Simulation summary

formula & symmetry & case & functional & remark & result \\
\hline
monoclinic Ba$_2$CoSi$_2$O$_7$ & - & neutral hydrogen at an interstitial site (H$_{\mathrm{i}}$), 24 atoms per supercell, pure elements as reference & hybrid DFT (HSE06) & - & formation energy 1.93 eV \\
Au4Cu3In & C2/m & neutral Cu-on-Au antisite, 32-atom cell & r2SCAN+D3(BJ) & - & density of states N(E) averaged over approximately E$_F$ ± 0.4 eV 0.285 states/eV per atom \\
Sr$_4$Zn & #139 & zinc-site copper (Cu$_{\mathrm{Zn}}$), 1 out of 5 & DFT (PBEsol) & - & substitution energy 0.56 eV \\
inverse Heusler Mn$_2$CoSb & - & - & DFT (PBEsol) & - & density of states N(E) averaged over approximately E$_F$ ± 0.2 eV 0.790 states/eV per atom; average Fermi velocity 1.268 10⁵ m/s; spin polarization ratio near the Fermi energy 95.63 %; max. atomic spin moment m$_s$ 2.948 μ_B \\
(010) SrTlO$_2$Br surface & #11 & film 6.5 angstroms in thickness & HSE03 & - & conduction band minimum below the vacuum level 2.82 eV \\
HfTi$_3$Al$_2$ & #164 & hafnium-site vanadium, 1 out of 6 & DFT (r2SCAN) & - & unit-cell edge length a 4.587 Å; unit-cell edge length c 5.609 Å; average distance from the impurity site to the 14 nearest atoms 2.941 Å; ΔV/V (per-atom volumes) -1.314 % \\
Ti$_5$Pt$_3$ & #115 & - & hybrid DFT (HSE06) & - & density of states N(E) averaged over approximately E$_F$ ± 0.4 eV 0.493 states/eV per atom \\
Ti$_3$Ta$_2$NbRu$_6$ & #164 & neutral tantalum-on-ruthenium antisite defect (Ta$_{\mathrm{Ru}}$) (next to 4 Ta and 4 Ti), 36 atoms per supercell, pure elements as reference & hybrid DFT (HSE06) & doubtful: it includes the strain energy of another functional's geometry & formation energy 0.27 eV \\
Fe2GaSi & P4/mmm & As substituting for Si, 1 in 8 & r2SCAN+rVV10 & doubtful & density of states N(E) averaged over approximately E$_F$ ± 0.4 eV 0.726 states/eV per atom; total magnetic moment per cell 0.000 μ_B; max. atomic spin moment m$_s$ 0.000 μ_B \\
SrAs & Immm & (100) surface, 11.4 Å film & DFT (r2SCAN) & - & surface energy per unit area 0.71 J/m^2 \\
CuMn$_4$GaSe$_8$ & #119 & - & DFT (PBEsol) & - & density of states N(E) averaged over approximately E$_F$ ± 0.4 eV 0.653 states/eV per atom; spin polarization ratio near the Fermi energy -4.27 %; max. atomic spin moment m$_s$ 3.411 μ_B \\
(110) ZrPd$_2$In surface & #225 & film 6.9 angstroms in thickness & hybrid DFT (HSE06) & doubtful: the k-mesh, or the interpolation on it, may be too coarse & density of states N(E) averaged over approximately E$_F$ ± 0.2 eV 0.353 states/eV per atom \\
(010) Si$_2$C surface & #10 & film 7.7 angstroms in thickness & DFT (r2SCAN) & - & mean nearest-neighbor separation 1.861 Å; film thickness t from the outermost nuclear positions 5.873 Å; closest atom–atom distance 1.392 Å \\
Ti6Al2C & - & (111) film, about 14 Å thick (on the ordered crystal's own axes) & DFT (PBEsol) & - & net spin moment 0.03 Bohr magnetons per atom \\
Pb$_4$GeTe$_5$ & #79 & - & HSEsol & - & calculated minimum vertical band gap 1.224 eV \\
Ti3FeAl3Si2 & P31m & Ni substituting for Si, 1 in 6 & LAK & doubtful: it includes the strain energy of another functional's geometry & substitution energy -0.13 eV \\
CsF2 & I4/mmm & (001) surface, 10.7 Å film & hybrid DFT (HSE06) & - & calculated energy gap 0.00 eV \\
RuCu$_3$Al$_6$ & #156 & neutral aluminum vacancy (V$_{\mathrm{Al}}$) (site 3 of 6), 30 atoms per supercell, pure elements as reference & hybrid DFT (HSE06) & doubtful: it includes the strain energy of another functional's geometry & formation energy 2.80 eV \\
Ti$_3$VMoC$_5$ & #8 & - & HSEsol & - & V/N 9.5 Å3/atom \\
PdAuSn & I4mm & (110) surface, 7.5 Å film & DFT (PBEsol) & - & vacuum work function 4.59 eV \\
Sr2GeO4 & P21/c & In substituting for Sr (8-fold site), 1 in 8 & DFT (r2SCAN) & - & calculated maximum gap around the Fermi energy 1.908 eV; calculated E$_{LUMO}$ − E$_{HOMO}$ 0.236 eV \\
MgHg$_5$SeTe$_5$ & #8 & - & DFT (LDA) & doubtful: it includes the strain energy of another functional's geometry & enthalpy of formation -0.26 eV/atom \\
WMoS$_4$ & #187 & sulfur-site bromine (Br$_{\mathrm{S}}$) (next to 3 Mo), 1 out of 16 & r2SCAN+D3(BJ) & - & unit-cell edge length a 3.180 Å; unit-cell edge length c 12.47 Å; average distance from the impurity site to the 3 nearest atoms 2.648 Å; ΔV/V (per-atom volumes) 1.548 % \\
VIr$_3$ & #221 & vanadium-site cadmium (Cd$_{\mathrm{V}}$), 1 out of 8 & SCAN+rVV10 & doubtful: it includes the strain energy of another functional's geometry & substitution energy 3.51 eV \\